First-principles data

[BEEF-vdW] LaLuO12W3 (#9): threshold energy for strong absorption (10 per micrometer) = 4.092 eV, optical reflectance for 589 nm light = 15.06 %, 589 nm refractive index = 2.268, extinction coefficient κ (λ = 589 nm) = 0.000, 193 nm refractive index = 2.061, extinction coefficient κ (λ = 193 nm) = 0.954
[DFT (PBEsol)] H2K2SSe (#2): threshold energy for strong absorption (10 per micrometer) = 3.984 eV, optical reflectance for 589 nm light = 10.80 %, 589 nm refractive index = 1.979, extinction coefficient κ (λ = 589 nm) = 0.000, 193 nm refractive index = 1.945, extinction coefficient κ (λ = 193 nm) = 0.776
[HSE06 hybrid DFT] Ag3Al2O6Sc (#12): threshold energy for strong absorption (10 per micrometer) = 4.131 eV, optical reflectance for 589 nm light = 15.22 %, 589 nm refractive index = 2.279, extinction coefficient κ (λ = 589 nm) = 0.000, 193 nm refractive index = 1.774, extinction coefficient κ (λ = 193 nm) = 1.519
[HSE06 hybrid DFT] Ag3Ba4CuSb4Sr4 (#215): threshold energy for strong absorption (10 per micrometer) = 0.888 eV, optical reflectance for 589 nm light = 35.17 %, 589 nm refractive index = 2.830, extinction coefficient κ (λ = 589 nm) = 1.671, 193 nm refractive index = 0.790, extinction coefficient κ (λ = 193 nm) = 1.695
[DFT (PBEsol)] Au2KPSe4 (#23): threshold energy for strong absorption (10 per micrometer) = 1.993 eV, optical reflectance for 589 nm light = 32.16 %, 589 nm refractive index = 3.507, extinction coefficient κ (λ = 589 nm) = 0.606, 193 nm refractive index = 2.041, extinction coefficient κ (λ = 193 nm) = 1.764
[DFT (PBEsol)] GaAl5As6 (P-4m2), neutral Ga-on-Al antisite (site 2 of 3), 48-atom cell: threshold energy for strong absorption (10 per micrometer) = 2.458 eV, optical reflectance for 589 nm light = 35.36 %, 589 nm refractive index = 3.924, extinction coefficient κ (λ = 589 nm) = 0.187, 193 nm refractive index = 1.127, extinction coefficient κ (λ = 193 nm) = 2.421
[DFT (PBEsol)] Lu4OS3Te3 (#5): threshold energy for strong absorption (10 per micrometer) = 1.385 eV, 589 nm refractive index = 3.251, extinction coefficient κ (λ = 589 nm) = 0.849, 193 nm refractive index = 1.914, extinction coefficient κ (λ = 193 nm) = 2.136
[HSE06 hybrid DFT] CdMgS2SeZn (#9): threshold energy for strong absorption (10 per micrometer) = 4.402 eV, optical reflectance for 589 nm light = 15.06 %, 589 nm refractive index = 2.268, extinction coefficient κ (λ = 589 nm) = 0.000, 193 nm refractive index = 2.515, extinction coefficient κ (λ = 193 nm) = 1.460
[HSE06 hybrid DFT] Nb2O11PbV2 (#166): threshold energy for strong absorption (10 per micrometer) = 4.391 eV, optical reflectance for 589 nm light = 13.23 %, 589 nm refractive index = 2.143, extinction coefficient κ (λ = 589 nm) = 0.000, 193 nm refractive index = 2.101, extinction coefficient κ (λ = 193 nm) = 1.316
[GW (G0W0@r2SCAN)] CuLaS2 (#166): threshold energy for strong absorption (10 per micrometer) = 3.420 eV, optical reflectance for 589 nm light = 17.54 %, 589 nm refractive index = 2.441, extinction coefficient κ (λ = 589 nm) = 0.000, 193 nm refractive index = 2.380, extinction coefficient κ (λ = 193 nm) = 1.495
[r2SCAN meta-GGA] S3SeZr4 (#5): threshold energy for strong absorption (10 per micrometer) = 0.779 eV, optical reflectance for 589 nm light = 46.70 %, 589 nm refractive index = 3.315, extinction coefficient κ (λ = 589 nm) = 2.502, 193 nm refractive index = 2.496, extinction coefficient κ (λ = 193 nm) = 1.776
[r2SCAN meta-GGA] Y5BiSc2O12 (P1): threshold energy for strong absorption (10 per micrometer) = 4.295 eV, optical reflectance for 589 nm light = 12.83 %, 589 nm refractive index = 2.116, extinction coefficient κ (λ = 589 nm) = 0.000, 193 nm refractive index = 2.614, extinction coefficient κ (λ = 193 nm) = 1.101
[mBJ] AlBiTaNbO8 (P2): threshold energy for strong absorption (10 per micrometer) = 3.600 eV, optical reflectance for 589 nm light = 15.38 %, 589 nm refractive index = 2.290, extinction coefficient κ (λ = 589 nm) = 0.000, 193 nm refractive index = 2.419, extinction coefficient κ (λ = 193 nm) = 1.130